DFT results

Task: estimate the PBEsol (partly with r²SCAN force constants) + T-matrix and Boltzmann transport result for cobalt replacing zinc (CoZn) in ZnInGaO4 (R3m) (ordered model, neutral, 3 unpaired electrons, 1e20 defects/cm³) (remark: the same calculation in r2SCAN missed its lab check; leaves out scattering by the defect's spin or reorientation; the real, disordered material conducts heat much less well; sensitive to a small gap between the defect's levels).
Answer: average defect scattering rate of 0.5 THz phonons from the force-constant difference alone 0.00056 ns⁻¹, average defect scattering rate of 1 THz phonons from the force-constant difference alone 0.011 ns⁻¹, average defect scattering rate of 1.5 THz phonons from the force-constant difference alone 0.075 ns⁻¹, average defect scattering rate of 2 THz phonons from the force-constant difference alone 0.28 ns⁻¹, average defect scattering rate of 3 THz phonons from the force-constant difference alone 5.6 ns⁻¹ and average defect scattering rate of 4 THz phonons from the force-constant difference alone 5.3 ns⁻¹